r²SCAN molecular dynamics predicts that the recoil ejection of Br from the surface of Si(100)-(2×1):H surface (one H per dimer atom) after substitution of Br for H at 1.7 sites/nm² (1.18 nm² slab at 0 K, outermost Br with 1 bond to substrate Si, launched at 4.947 eV along the outward normal, single run) has an outward normal displacement of Br at t = 16.19 fs of 0.54 angstrom, an outward normal displacement of Br at t = 33.79 fs of 1.06 angstrom, an outward normal displacement of Br at t = 53.59 fs of 1.54 angstrom, an outward normal displacement of Br at t = 77.79 fs of 2.01 angstrom and an outward normal displacement of Br at t = 110.79 fs of 2.52 angstrom.